Formula	Symmetry	System	Functional	Remark	Result
bilayer of WSiGeN4 (N-Ge-N-W-N-Si-N from the bottom) on MoSi2N4 in AbBcBbA BcCaCcB stacking	-	sites lettered from the bottom, anions in capitals, strained to a common lattice	r2SCAN+rVV10	not checked against measurements	distance from the top atomic plane of the lower layer to the bottom atomic plane of the upper layer 2.918 Å; electrostatic potential jump from the vacuum below to the vacuum above 684.8 mV; frequency of the shearing vibration between rigid layers 17.8 cm⁻¹; wavenumber of the rigid-layer breathing mode 30.4 cm⁻¹; Δn$_{e}$ transferred from the lower to the upper layer -2.46 ×10¹² cm⁻²
Ru replacing Si at the coincidence heterointerface of the tetragonal polymorph of WSi$_{2}$, (110) face, and the Ti-terminated (111) face of TiN	-	one solute atom per 0.71 nm², matched at 4:9 surface cells, rotated by 0.2°, TiN strained by 1.2% and 0.4%	r2SCAN meta-GGA	this method missed its lab check; an idealized interface, with no sites tried inside the TiN; the conductor would break within itself first	solute-induced change in the work of separation per solute atom in the Rice-Wang model, solute on the TiN side after fracture (negative = embrittling) 0.85 eV; solute-induced change in the work of separation per unit area, with the solute left on the TiN fracture surface 0.19 J/m²
2H-tungsten(IV) selenide	P6$_{3}$/mmc, no. 194	pair made of substitutional O on the Se site and substitutional Nb on the W site, 2H polytype, at the measured lattice, charge -1, Cs symmetry, local vibrational mode: the highest of 5	r2SCAN meta-GGA	-	harmonic frequency 524 cm⁻¹; ¹⁸O-labelled mode wavenumber in the harmonic approximation (label replacing the ¹⁶O of the defect) 496 cm⁻¹
amorphous oxide of Ga and Zn in the atomic ratio 1:2	-	O atom (bonded to 1 Ga and 3 Zn at 1.85 to 2.13 Å), defect-free, quenched sample 5	HSE06 on r2SCAN geometries	such values missed their lab check; a learned potential made the glass; the sign means little, as η is near 1	¹⁷O NMR quadrupolar coupling parameter C_Q 2.82 MHz
the reaction ScCp2* → Sc(Cp)* + (Cp)* on Sc/Si-terminated ScSi(010) (axes c < a < b)	-	-	RPBE//rev-vdW-DF2	this method puts whole depositions too far uphill	surface reaction energy ΔE, each adsorbate in its own cell 0.60 eV
bixbyite scandium sesquioxide	-	substitutional Zr on the Sc site, charge -1, on the Sc site with 6 O at 2.08 to 2.16 Å, atom: O with 3 Sc at 2.08 to 2.16 Å and 1 Zr at 2.35 Å, 2.4 Å from the defect	HSE06 ΔSCF on r2SCAN geometries	such values missed their lab check	binding-energy shift of the O 1s photoemission peak from its position in the defect-free material -0.41 eV
amorphous oxide of In and Ga in the atomic ratio 2:1	-	O atom (of a hydroxyl; neighbours In at 2.13 Å (which has 6 O), In at 2.29 Å (6 O), In at 2.31 Å (5 O); H at 0.989 Å; 0.99 Å from the defect) at interstitial H (charge +1; as a hydroxyl; nearest metals In at 2.3 Å, In at 2.6 Å, In at 2.7 Å, In at 2.7 Å and Ga at 3.0 Å)	HSE06 ΔSCF on r2SCAN geometries	a learned potential made the glass; without the cell's charged background, about 0.2 eV higher per unit of positive charge	O 1s core-level shift (CLS) from the mean O binding energy in the pristine film 1.15 eV
SiICH$_{2}$CHCH$_{2}$_ad → CH$_{2}$CHCH$_{2}$_ad + SiI_ad on NiSi(010) (Ni/Si-term., b < a < c)	-	-	harmonic transition-state theory on optB88-vdW//rev-vdW-DF2	the same calculation in rev-vdW-DF2 missed its lab check on barriers; the saddle has no imaginary mode on a rigid slab; the barrier may be too low, as DFT didn't follow the whole path	base-10 logarithm of the forward reaction rate constant in s⁻¹ at 200 °C 1.9; base-10 logarithm of the forward reaction rate constant in s⁻¹ at 300 °C 3.8; base-10 logarithm of the forward reaction rate constant in s⁻¹ at 400 °C 5.2; lg(k$_{rev}$/s⁻¹) at 300 °C, site-normalised, unit coverages 4.0
CoSi	P213	free-standing 1.32 nm diameter [111] nanowire, 98 atoms per repeat, as Co49Si49	RPBE on rescaled r2SCAN geometries	-	Fermi-level DOS per atom 0.598 states/(eV atom)
non-crystalline Ga$_{2}$O$_{3}$	-	O atom (neighbours Ga at 1.82 Å (which has 4 O), Ga at 1.84 Å (5 O), Ga at 2.34 Å (4 O); 2.8 Å from the defect) at an O vacancy (charge 0; the missing O was bonded to 3 Ga; nearest metals Ga at 1.7 Å, Ga at 1.7 Å, Ga at 2.1 Å, Ga at 3.1 Å and Ga at 3.2 Å)	r2SCAN with half a core hole	such values missed their lab check; a learned potential made the glass	O K-edge XAS onset shift vs. the same atom in the defect-free structure -0.78 eV; O K-edge NEXAFS centroid shift referenced to the same atom without the defect -0.60 eV
heavily zinc-doped 3C-SiC (F-43m, doping concentration 3.0×10²¹ cm⁻³, 6.25% C-site substitution)	-	periodic array of neutral dopants, at the undoped r2SCAN lattice, no spin-orbit coupling	TASK on r2SCAN geometries	not checked against measurements; the valence band edge is ill-defined	theoretical center of gravity of the minority-spin in-gap impurity band relative to the valence-band maximum 1.70 eV; theoretical minimum energy E$_{min}$ of the impurity-derived minority-spin gap states (vs. VBM) 1.51 eV; theoretical upper edge of the minority-spin impurity band in the gap, measured from the valence band maximum 2.17 eV; minority-spin in-gap impurity band filling 84 %; projection of the spin-down (minority) in-gap impurity band onto the Zn atom 29 %; percentage of the dopant-induced minority-spin band in the gap residing on the atoms next to zinc 30 %
Co_Al at the Σ7 (321)[-111] STGB in CsCl-type RuAl	-	3.0 solute atoms per nm²	LDA + Landauer transport	the same calculation in r2SCAN missed its lab check on pure metals' clean boundaries; what a magnetic solute adds depends strongly on the functional; may not be converged	additional specific resistance due to the solute 0 fΩ m²; AR 1.07 fΩ m²; mean electron reflectivity 59.4 %; area-normalised Landauer conductance, G/A 0.5558 ×10¹⁵ S/m²
elemental ruthenium	P6$_{3}$/mmc, no. 194	Si_Ru–Si_Ru defect pair, 96-site supercell, 4.69 Å apart, on lattice sites 4.69 Å apart, sharing 2 host neighbours	PBEsol on rescaled r2SCAN geometries	the same calculation in r2SCAN missed its lab check on indium's pairs in Cu and Ag; the interaction reaches far, so further shells and periodic images may matter	binding energy (positive for attraction) 0.046 eV
hydroxylated (-111) face of monoclinic-phase ZrO$_{2}$ bearing 4.5 bridging OH groups per square nanometer	-	C atom (bonded to H and 2 C; one of 5 alike) of intact adsorbed benzaldehyde, coverage 0.75 per nm²	r2SCAN+rVV10	a bond of the surface opens	C-H bond distance 1.08 Å; C–C bond length 1.39 Å; height along the surface normal, measured from the adsorbate-free slab's topmost heavy atom 1.8 Å
silicon carbodiimide nitride	Aea2, no. 41	substitutional Mn on the Si site	HSE06 hybrid DFT	-	distance between Mn and its nearest neighbor N in the +1 charge state 1.71 Å; magnitude of the Mn displacement from its lattice site for defect charge +1 0.05 Å; distance between Mn and its nearest neighbor N in the 0 charge state 1.81 Å; magnitude of the Mn displacement from its lattice site for defect charge 0 0.16 Å; distance between Mn and its nearest neighbor N in the -1 charge state 1.90 Å; magnitude of the Mn displacement from its lattice site for defect charge -1 0.22 Å
AlH(CH$_{3}$)$_{2}$(ads) → AlH(CH$_{3}$)(ads) + CH$_{3}$(ads) on the Al-terminated (110) surface of Al$_{3}$Ti at a N(CH$_{3}$)$_{2}$ precoverage of 3.6 nm⁻²	-	1.4 nm² cell	rev-vdW-DF2	this method missed its lab check on clean surfaces' barriers; the saddle has no imaginary mode on a rigid slab; the layer rearranges into a higher form than its reference, and a lower one may exist; any barrier to entering the layer is left out	E$_{a}$,app (from the gas-phase reactant) -1.09 eV